Q: What does r2SCAN+rVV10 on rescaled r2SCAN geometries give for Cl migration by the interstitial mechanism in MoN [Pnma] (at rest Cl takes a site of N and pushes that atom out) (remark: not checked against measurements; the small cell strains the interstitial, raising its energy; the small cell strains the saddle, raising its energy; an unconverged hop may be higher; a lower path may have been missed)?
A: The diffusion barrier along [010] without ZPE correction is 5.01 eV and the activation energy for migration parallel to [010] including r2SCAN zero-point energy is 5.00 eV.

Q: What does r2SCAN+rVV10 give for a C atom (in a molecule with no bond to the surface; bonded to 3 H and N; one of 6 alike) of intact adsorbed ZrCp(NMe2)3 on α-cristobalite SiO2(101) with OSiMe3 and OH coverages of 2.4 and 2.4 nm⁻² (at a coverage of 0.61/nm²) (remark: one of several forms of this termination)?
A: The shortest C–H bond is 1.09 Å, the longest C–H bond length is 1.10 Å, the bond distance R(C–N) is 1.45 Å and the vertical position with respect to the top non-H surface atom prior to adsorption is 3.6 Å.

Task: estimate the r2SCAN+rVV10 result for the reaction SnCl4(g) + H* → SnCl3* + HCl(g) (exchange with a surface group; the two bonds swap partners) at a surface Sn atom next to Ge on hydrogen-passivated germanium (001) surface with 2×1 periodicity (2.56 nm² supercell).
Answer: zero-point energy correction to the activation energy from the adsorbed state -0.09 eV, difference in zero-point energy between the transition state and the separated reactants -0.07 eV, ΔZPE_ads before reaction 0.02 eV and zero-point vibrational contribution to the energy of reaction, from isolated reactants to isolated products -0.01 eV

Task: estimate the ωB97M-V//ωB97X-D3(BJ) result for the gas-phase dissociative ionization e⁻ + WCl5(OtBu) → WCl4(OtBu)⁺ + Cl + 2 e⁻ (remark: not checked against measurements).
Answer: thermochemical onset at 0 K 10.04 eV

Task: estimate the LAK on r2SCAN geometries result for a Zn atom (bonded to 5 O at 2.09 to 2.27 Å) in amorphous In-Zn-O with In:Zn = 1:2 (no defects, quench #5) (remark: such values missed their lab check; a learned potential made the glass).
Answer: ⁶⁷Zn quadrupolar coupling constant C_Q 19.5 MHz

Q: What does PBEsol ΔSCF on HSE06 geometries give for an O atom (bonded to 2 Si at 1.62 to 1.66 Å with an angle of 130°; 3.3 Å from the defect's centre; 0.8 Å into the amorphous SiO2 from the interface) at a Si dangling bond (backed by three Si) (charge 0; spin moment 1 μB; 0.9 Å into the Si from the interface) in a stack of compressively strained SiO2/Si(001) (1.5% biaxial) (remark: atoms' shifts narrowly missed their lab check; one small model of the interface)?
A: The initial-state part of the defect-induced O 1s BE shift (same atom, with vs. without the defect) is 0.01 eV and the core-hole screening contribution to the O 1s shift with respect to the same atom in the absence of the defect is -0.03 eV.

Task: estimate the r2SCAN+rVV10 result for a 3-atom Nb cluster on bare AlN(10-10) (unreacted with the surface) (remark: this method missed its lab check; the flat form isn't level).
Answer: energy of the heaped or upright form relative to the flat-lying form 1.67 eV

Task: estimate the transition-state theory on r2SCAN+rVV10 result for the reaction Si-O + NH3 → Si-NH2 + H-O of one molecule with one Si-O bond in HfSiO4 with an amorphous structure (single reaction site picked for a low TS: breaking bond 1.6 Å, first shell of attacked Si 4 O, first shell of leaving O 2 Si, angle at leaving atom 130°) (remark: not checked against measurements; a learned potential made the glass; other bonds change too; includes the molecule's move from another atom, where it may react more easily; the attacked bond doesn't fully break; no tunnelling or back reaction).
Answer: log10 of the attempt frequency in s⁻¹ at 25 °C, including the zero-point energy factor 15.4, log10 of the attempt frequency in s⁻¹ at 400 °C, including the zero-point energy factor 14.1 and log10 of the attempt frequency in s⁻¹ at 900 °C, including the zero-point energy factor 13.7

Task: estimate the GGA-PBEsol result for Ti randomly substituted for Si in SiTi [Pnma, no. 62] (12.0 per 100 lattice sites, i.e. 24% of the Si sublattice, ferromagnetic initialization) (remark: the lattice partly rebuilt itself on relaxing; a cell changed shape, which a film might not allow; relaxed without spin).
Answer: typical Si–Si nearest-neighbor distance 2.44 Å, typical distance d(Si–Ti) to the closest Ti atom 2.53 Å and typical Ti–Ti nearest-neighbor distance 2.68 Å

Task: estimate the RPBE-D3(0) on r2SCAN+rVV10 geometries result for a defect-free freestanding 1H-WS2 monolayer with one Se atom on it (remark: r2SCAN+rVV10 missed the one such barrier measured; bonds of the sheet break open; new bonds form within the sheet; the atom probably desorbs more easily than it passes; partly strain, at r2SCAN+rVV10's lattice constant).
Answer: Ea for sheet penetration from the landing site 7.58 eV

Task: estimate the r²SCAN result for sodium interstitial at an a-type edge dislocation threading along [0001] in OZn [P6_3mc, no. 186] (Burgers vector 1/3⟨11-20⟩, line along [0001], glide plane (1-100), core structure: 8 ring, one defect per 10.4 Å of line).
Answer: shortest interatomic distance to Na at the core in charge state +1 2.17 Å, Löwdin charge on Na at the dislocation core in charge state +1 0.67 e, core-centre distance of the minimum-energy site, charge +1 3.1 Å and ΔV/V (Voronoi) of its most favorable site in the clean core (q = +1) 1.2 %

Q: What does PBEsol on rescaled r2SCAN geometries give for F_{i} in N2TaTi [I4_1/amd, no. 141] (lowest-energy site, F referenced to gas-phase F2) (remark: not checked against measurements; the real crystal is probably full of vacancies, unlike this ideal one)?
A: The dissolution energy neglecting zero-point vibrations is 2.14 eV and the ZPE-corrected solution energy (ZPE from r2SCAN) is 2.19 eV.

Q: What does binary-encounter-Bethe (BEB) theory on G0W0 levels//ωB97X-D3(BJ) give for gaseous POBr (name: bromooxophosphorus) (remark: not checked against measurements)?
A: The electron energy E_max at peak ionization cross section is 71 eV.

Q: What does r2SCAN with a full core hole give for the mean spectrum of 8 random O atoms in amorphous In-Ga-O with In:Ga = 2:1 (pristine structure from quench run 1, 1 eV line broadening, absolute energy scale set by the measured peak of ZnO) (remark: such values missed their lab check; a learned potential made the glass)?
A: The leading-edge position of the O K-edge XAS at σ_abs = 0.25 Mb is 532.02 eV, the center of mass of the O K-edge XAS spectrum between 528 and 548 eV is 538.47 eV, the O K-edge XAS peak position (1st of 3 peaks) is 534.2 eV, the hν at the 2nd of 3 O K-edge absorption maxima is 536.9 eV and the energy position of peak 3 of 3 in the O K-edge absorption spectrum is 545.5 eV.

Q: What does r²SCAN give for an O atom (bonded to 2 Ga and 1 Zn; 2.80 Å from the defect) at an O vacancy holding one H (charge -1; as H on metal; the missing O was bonded to 2 Ga and 1 Zn; nearest metals Ga at 1.9 Å, Zn at 2.1 Å, Ga at 2.6 Å, Zn at 3.0 Å and Zn at 3.1 Å) in amorphous Ga-Zn oxide (Ga:Zn = 1:1) (remark: not checked against measurements; a learned potential made the glass; metals trap two of the electrons; without the cell's charged background, about 0.2 eV higher per unit of positive charge; with the core hole its sign may differ)?
A: The initial-state oxygen 1s core-electron binding energy minus its mean value in the film without defects is -0.19 eV and the initial-state chemical shift of the O 1s XPS binding energy from the same atom's defect-free value is -0.06 eV.

Task: estimate the r2SCAN+rVV10//rev-vdW-DF2 result for CH3N(CH)CH2* dissociation to CH3NCH2* + CH* on NiAl(100)-Al (remark: the same calculation in rev-vdW-DF2 missed its lab check).
Answer: activation energy (Ea) relative to the adsorbed reactant state 1.22 eV

Q: What does r2SCAN+rVV10//rev-vdW-DF2 give for the reaction cyclo[CH(SiCl3)CHCHCHCH]* → (Cp)* + SiCl3* on Si/Ti-terminated Ti5Si3(0001) (remark: not checked against measurements; run without spin, with rev-vdW-DF2's change with spin added; the program warned about an electronic state)?
A: The ΔE of reaction with adsorbates at infinite separation is -2.58 eV.

Task: estimate the ωB97X-D3(BJ) result for the transition state of the gas-phase reaction Hf(MeCp)2(CH3)2 + SiF(OH)(OSiH3)2 → Hf(OSiF(OSiH3)2)(MeCp)2(CH3) + CH4 (singlet path; second reactant: a molecular model of a silanol beside a fluoride; surface modeled: silica).
Answer: length of the developing hydrogen–carbon bond 1.60 Å and H–C Mayer bond order (forming bond) 0.24

Q: What does r2SCAN+rVV10 give for anion-site S-doped P21/c monoclinic HfO2 at 3.12% of anion sites (Hf32O62S2 supercell, zero stress)?
A: The monoclinic angle β is 98.9 degrees and the V per cation is 34.48 Å3.

Task: estimate the r2SCAN+rVV10 on rev-vdW-DF2 geometries result for an ordered monolayer of the thiol C6H5F9S (R-SH → RS* + ½ H2, R = 1H,1H,2H,2H-perfluorohexyl) on clean Rh(111) (coverage 2.3 molecules nm⁻², 1 per surface cell) (remark: not checked against measurements).
Answer: grafting energy per molecule from the vapour onto the ungrafted surface (favourable when negative) -2.58 eV and substrate work function before coating 5.25 eV

Task: estimate the r2SCAN+rVV10 result for a ferroelectric Pca2_1 Hf0.5Zr0.5O2(001) film sandwiched between W(110) electrodes under short-circuit conditions (8 cation planes thick, ordered alloy, bcc W strained to fit the film, abrupt single-domain model, polarization counted from cubic fluorite, with Mg in place of all the outermost cations and 1 O removed for each outermost cation at its top interface, polarized toward the top interface) (remark: not checked against measurements; the film became distorted at an interface).
Answer: out-of-plane electric field Ez inside the film (negative if antiparallel to P) 4.2 MV/cm

Task: estimate the LDA result for polar orthorhombic (Pca21) HfO2 with Ti on 6.25% of the cation sites ((001) film at +2% biaxial strain, one quasi-random Hf30Ti2O64 cell, uniform polarization reversal with oxygen crossing the cation planes, through Pbcm) (remark: not checked against measurements).
Answer: polarisation switching barrier 151.1 meV per formula unit, reaction energy of polarization switching, E_final − E_initial, without dopant rearrangement 0.1 meV per formula unit and Psp (half the switching charge along c) 70.9 μC/cm²

Q: What does PBEsol on r2SCAN geometries give for Co_{Si} in Ni3Si [Pm-3m, no. 221] (remark: not checked against measurements)?
A: The Co impurity formation energy, referenced to bulk Co and bulk Si is 2.77 eV.

Task: estimate the GGA-PBEsol result for a BaTiO3-based perovskite alloy with 6 Sr on the Ba sublattice and 6 Hf on the Ti sublattice per 8 formula units (single special quasirandom structure, fully relaxed (zero stress), SG Cc) (remark: not checked against measurements).
Answer: softest optical mode frequency at Γ (40 atoms per cell, LO-TO splitting not included) 48 cm^-1 and highest zone-centre optical phonon frequency in the 40-atom cell without LO-TO splitting 822 cm^-1